First-principles data

At the DFT (r2SCAN) level, an added Ir atom in a-Zr₂Al₂O₇ (in charge state 0, mean value across supercells) (remark: a learned potential made the glass) shows a Bader charge of Ir (at the start of migration) of -0.04 e, a net spin moment (at the start of migration) of 1 μB, a distance from Ir to its nearest atom (at the start of migration) of 1.98 Å and a strain energy of the glass (at the start of migration) of 1.94 eV.